Crystal & Symmetry & Case & Method & Result \\
\hline
CaZn$_{2}$GaAl intermetallic & I$\bar{4}$m2, #119 & - & r2SCAN meta-GGA & states at the Fermi level per eV per atom of its element (Ca 3d) 0.37; states at the Fermi level per eV per atom of its element (Zn 3d) 0.010; states at the Fermi level per eV per atom of its element (Ga 4s) 0.035; states at the Fermi level per eV per atom of its element (Ga 4p) 0.41; states at the Fermi level per eV per atom of its element (Al 3p) 0.36 \\
Fe2Al & Cmcm & - & r2SCAN meta-GGA & reflectance (450 nm) 47 %; reflectance (550 nm) 50 %; reflectance (633 nm) 53 %; reflectance (650 nm) 55 % \\
GdH2 & Fm-3m & 155Gd Mössbauer spectrum & r2SCAN meta-GGA & isomer shift against a source in SmPd3 (Gd) 0.52 mm/s; quadrupole coupling (Gd) 0.12 mm/s; field gradient Vzz (Gd) 0.28 ×10²¹ V/m²; field gradient's asymmetry (Gd) 0.00 \\
Na4SeS & P4/mmm & - & r2SCAN meta-GGA & volume 24.5 Å³/atom \\
Bi2TeSeI2 & Pm & - & r2SCAN+rVV10 & mean electron mass 0.28 m_e \\
Ca6Bi2AsP & P21/c & - & r2SCAN+rVV10 shifted to the HSE06 gap & refractive index at long wavelengths 3.00; electronic permittivity 9.01; refractive index at 589 nm 4.11; birefringence at long wavelengths 0.077; birefringence at 589 nm 0.207; onset of direct absorption at 1 per μm 1.53 eV \\
C6H10 & P-1 & - & r2SCAN+rVV10 shifted to the HSE06 gap & refractive index at long wavelengths 1.66; electronic permittivity 2.75; refractive index at 589 nm 1.68; birefringence at long wavelengths 0.170; birefringence at 589 nm 0.189; Abbe number 46 \\
barium scandium selenide (BaScSe$_{3}$) & C2/m, #12 & - & r2SCAN+rVV10 shifted to the HSE06 gap & theoretical onset above band gap 0.35 eV; onset of direct absorption at 10 per μm 2.75 eV; direct absorption at 589 nm 0.00 per μm; efficiency of an ideal solar cell 0.5 μm thick by direct absorption 8.5 % \\
manganese scandium oxide (MnScO$_{3}$) & P2$_{1}$/c, #14 & - & r2SCAN+U shifted to the HSE06 gap & refractive index at 589 nm (at 59° from c) 2.24; refractive index at 589 nm (along b) 2.45; refractive index at 589 nm (at 29° from a) 2.50 \\
Ca$_{8}$Zn$_{2}$Ga intermetallic & Cm, #8 & - & r2SCAN meta-GGA & nearest neighbours (Ca–Zn) 3.07 Å; nearest neighbours (Ca–Ga) 3.17 Å \\
Sr3AlAs3 & Pnma & - & r2SCAN+rVV10 shifted to the HSE06 gap & refractive index at 589 nm (along a) 3.26; refractive index at 589 nm (along b) 3.36; refractive index at 589 nm (along c) 3.31 \\
lanthanum silver cadmium fluoride (LaAgCdF$_{6}$) & P4$_{2}$nm, #102 & - & r2SCAN shifted to the HSE06 gap & onset of direct absorption at 1 per μm 5.16 eV; theoretical onset above band gap 0.93 eV; onset of direct absorption at 10 per μm 7.48 eV; direct absorption at 589 nm 0.00 per μm; efficiency of an ideal solar cell 0.5 μm thick by direct absorption 0.0 % \\